Computed values

| Formula | Symmetry | Method | λ_dip (reflectance) [nm] | Reflectance at the local minimum of the reflection spectrum [%] |
|---|---|---|---|---|
| hexagonal ordered Ti3In0.5Ga0.5 | P-6m2 | r2SCAN | 410 | 49 |
| Y3Al4Si6 | P-3m1 | r2SCAN | 580 | 47 |